First-principles data

r2SCAN+U+rVV10 gives Fe<sub>4</sub>Sb<sub>2</sub>O(CO<sub>2</sub>)<sub>2</sub>F<sub>20</sub> (P1) a magnetic moment of 0.00 Bohr magnetons per atom.

DFT (r2SCAN) gives tetragonal CsZn2As2 (I4/mmm, no. 139) a magnetic moment of 0.00 Bohr magnetons per atom.

DFT (r2SCAN) gives beryllium diphosphide (P2<sub>1</sub>/c) a magnetic moment of 0.00 Bohr magnetons per atom.

DFT (r2SCAN) predicts that Sr<sub>3</sub>LaTi<sub>4</sub>N<sub>8</sub> (Pmm2) has a magnetic moment of 0.00 Bohr magnetons per atom.

DFT (r2SCAN) predicts that dizirconium silicide (I4/mcm) has a magnetic moment of 0.00 Bohr magnetons per atom.

hybrid DFT (HSE06) gives MgTiN<sub>2</sub> (Pnma) a magnetic moment of 0.00 Bohr magnetons per atom.

r2SCAN+rVV10 gives Cu<sub>2</sub>WTe<sub>4</sub> (I-42m) a magnetic moment of 0.00 Bohr magnetons per atom.

DFT (r2SCAN) predicts that LiMgAlP<sub>2</sub> (I-4) has a magnetic moment of 0.00 Bohr magnetons per atom.

DFT (r2SCAN) gives Cd<sub>2</sub>Sn<sub>3</sub>O<sub>8</sub> (C2/m) a magnetic moment of 0.00 Bohr magnetons per atom.

r2SCAN+rVV10 gives In2TeS5 (Pnma) a magnetic moment of 0.00 Bohr magnetons per atom.

HSEsol predicts that AlAs<sub>3</sub>Te<sub>6</sub> (Cm) has a magnetic moment of 0.00 Bohr magnetons per atom.

r2SCAN+rVV10 predicts that CdZn<sub>2</sub>BeTe<sub>4</sub> (P-4m2) has a magnetic moment of 0.00 Bohr magnetons per atom.

DFT (r2SCAN) predicts that CdIr<sub>2</sub>Se<sub>4</sub> (Fd-3m) has a magnetic moment of 0.00 Bohr magnetons per atom.

DFT (r2SCAN) gives Ni<sub>2</sub>FeS<sub>3</sub> (Pnma) a magnetic moment of 0.00 Bohr magnetons per atom.

DFT (r2SCAN) predicts that CsTe<sub>2</sub>O<sub>6</sub> (R-3m) has a magnetic moment of 0.00 Bohr magnetons per atom.

DFT (r2SCAN) gives NaAg5Si3O9 (P21/c) a magnetic moment of 0.00 Bohr magnetons per atom.

DFT (r2SCAN) predicts that ordered Ga<sub>0.2</sub>Al<sub>0.8</sub>N (P3m1) has a magnetic moment of 0.00 Bohr magnetons per atom.

r2SCAN+rVV10 gives NaMoIO<sub>6</sub> (P2<sub>1</sub>2<sub>1</sub>2) a magnetic moment of 0.00 Bohr magnetons per atom.

DFT (r2SCAN) predicts that PtVB5P6O26 (Pnc2) has a magnetic moment of 0.00 Bohr magnetons per atom.

rev-vdW-DF2 predicts that dibarium nitride (P-6m2) (remark: the magnetic order is undecided) has a magnetic moment of 0.08 Bohr magnetons per atom.

DFT (r2SCAN) predicts that ordered Rb<sub>0.5</sub>Na<sub>0.5</sub>AlC<sub>2</sub>N<sub>4</sub> (P4<sub>1</sub>22) has a magnetic moment of 0.00 Bohr magnetons per atom.

DFT (r2SCAN) gives Li<sub>6</sub>Cr<sub>3</sub>Be<sub>2</sub>Si<sub>6</sub>F<sub>6</sub> (I4/mmm) a magnetic moment of 0.00 Bohr magnetons per atom.

DFT-PBEsol gives KPdTe (Pnma) a magnetic moment of 0.00 Bohr magnetons per atom.

r2SCAN+rVV10 gives KGa3SnP4 (P3m1) a magnetic moment of 0.00 Bohr magnetons per atom.

DFT (r2SCAN) gives Bi<sub>8</sub>TiF<sub>6</sub> (P2<sub>1</sub>/m) a magnetic moment of 0.00 Bohr magnetons per atom.

r2SCAN+rVV10 gives OsW<sub>2</sub>Te<sub>4</sub> (P1) a magnetic moment of 0.00 Bohr magnetons per atom.

DFT (r2SCAN) gives ThPtSb<sub>3</sub> (Pbcm) a magnetic moment of 0.00 Bohr magnetons per atom.

r2SCAN+D4 gives zirconium dibromide (P6<sub>3</sub>/mmc) a magnetic moment of 0.00 Bohr magnetons per atom.

DFT (r2SCAN) predicts that spinel zinc silicate has a magnetic moment of 0.00 Bohr magnetons per atom.

r2SCAN+rVV10 gives PbMgSe<sub>2</sub> (R-3m) a magnetic moment of 0.00 Bohr magnetons per atom.

DFT (r2SCAN) gives Ta<sub>16</sub>B<sub>15</sub> (Cmcm) a magnetic moment of 0.00 Bohr magnetons per atom.

DFT (r2SCAN) predicts that Ru<sub>2</sub>Al<sub>4</sub>Si (Pnma) has a magnetic moment of 0.00 Bohr magnetons per atom.